First-principles data

| Compound | Symmetry | System | Theory | Remark | Result |
|---|---|---|---|---|---|
| monoclinic Bi5 Nb2 O12 (10-1) surface | C2/m, No. 12 | O-terminated, with O and Bi beneath, from the bulk band edges | r²SCAN | - | electron affinity 2.62 eV |
| zinc blende CdTe | F-43m, No. 216 | phosphorus interstitial migration, q=-1 | HSE | In r2SCAN, at the highest saddle, a mostly filled level lies 0.28 eV above the host's conduction edge, so with that method's gap the defect may not hold this charge there | migration barrier (in all three dimensions) 0.59 eV |
| tetragonal In2 N1 Ti6 (001) surface | I4/mmm, No. 139 | Ti-terminated, with 2 In beneath | r²SCAN | - | work function 3.80 eV |
| tetragonal N2 Sc1 Y1 (110) surface | P4/mmm, No. 123 | N2 Sc1 Y1-terminated, with N2 Sc1 Y1 beneath, from the bulk band edges | r²SCAN | - | ionization potential 3.38 eV |
| hexagonal GaN | - | Al_Ga-Al_Ga pair | HSE | - | net spin moment (charge 0) 0 μB |
| half-Heusler TiIrSb | F-43m | (111) surface, ending in Ti over Ir, from the bulk band edges | r²SCAN | - | ionization potential 3.99 eV |
| Mg3TeO6 | R-3 | O vacancy, site 18f at 0.03 0.2 0.4 | r2SCAN with HSE06 band edges | further charges may be stable | unpaired electrons (charge +2) 0.00; unpaired electrons (charge +1) 1; unpaired electrons (charge 0) 0.00 |
| monoclinic HfO₂ | - | Y_Hf-Lu_Hf pair | HSE | the host may rearrange around Lu_Hf–Y_Hf(+1) | transition level above valence band (+1/0) 0.30 eV; transition level below conduction band (+1/0) 5.39 eV |
| tetragonal N1 Ti1 V2 (100) surface | P4/nmm, No. 129 | N1 Ti1 V2-terminated, with N1 Ti1 V2 beneath | r²SCAN | - | work function 3.71 eV |
| ThAgIn | P63/mmc | - | r²SCAN | - | volume 24.7 Å³ per atom |
| ZnWO4 | P2/c | Li on Zn's site | r2SCAN with HSE06 band edges | - | unpaired electrons (charge +1) 0.00; unpaired electrons (charge 0) 1; unpaired electrons (charge -1) 0.00 |
| tetragonal Al1 C1 Sc2 Y1 (101) surface | P4/mmm, No. 123 | YSc-terminated, with ScAlC beneath | r²SCAN | - | work function 2.87 eV |